Simulation summary

[PBEsol] Si: the Si(001) surface with 1 Cl, 3 Ge and 2 Si added, structure 655261: energy change from the start = -1.65 eV